Formula; Symmetry; System; Theory; Remark; Result
GaAs; -; Pt interstitial, neutral, 1e20 defects/cm³; HSE06 (partly with r²SCAN force constants) + T-matrix and Boltzmann transport; "the same calculation in r2SCAN missed its lab check; rough, as an atom is too loosely held to be harmonic"; "mean phonon-defect scattering rate from the force-constant change alone (0.5 THz) 0.13 ns⁻¹; mean phonon-defect scattering rate from the force-constant change alone (1 THz) 5.4 ns⁻¹; mean phonon-defect scattering rate from the force-constant change alone (1.5 THz) 150 ns⁻¹; mean phonon-defect scattering rate from the force-constant change alone (2 THz) 64 ns⁻¹; mean phonon-defect scattering rate from the force-constant change alone (3 THz) 87 ns⁻¹; mean phonon-defect scattering rate from the force-constant change alone (4 THz) 51 ns⁻¹"
amorphous In-Ga-Zn oxide (In:Ga:Zn = 5:1:3); -; "O atom (bonded to 3 In and 1 Zn; 2.74 Å from the defect) at an O vacancy with one H 2.5 Å away (charge -1; as H on metal; the missing O was bonded to 3 In and 1 Zn; the metals nearest to the vacant site are In at 1.6 Å, In at 1.8 Å, Zn at 2.7 Å, In at 2.7 Å and In at 3.3 Å)"; HSE06 on r²SCAN geometries; "such values missed their lab check; a learned potential made the glass; metals trap two of the electrons, and in HSE06 such forms are almost never as stable as charge +1"; quadrupole coupling C_Q of ¹⁷O 1.98 MHz
diamond cubic Si; Fd-3m; In on Si's site next to Se on Si's site, net spin 0 μB at charge +1 and 1 μB at charge 0; r2SCAN; such barriers missed their lab check, and real ones can be far lower; "Marcus capture barrier (electron capture at charge +1) 0.09 eV; classical capture barrier from the configuration-coordinate curves (hole capture at charge 0) 1.79 eV; Marcus capture barrier (hole capture at charge 0) 1.94 eV"
clean amorphous Al2O3 surface; -; "surface Al atom (bonded to 3 O, and to O of the adsorbate; 0.2 Å below the adsorbate-free surface's top heavy atom) beside intact adsorbed EtOH, coverage 0.90 per nm²"; r²SCAN ΔSCF on r²SCAN+rVV10 geometries; "one small patch, and a learned potential made the glass; its calibration, in a metal, may not carry over; at best metastable, as a reacted form is lower"; core-level Al 2p3/2 binding energy (from the vacuum level of the adsorbate-free surface, calibrated to one measured line) 79.50 eV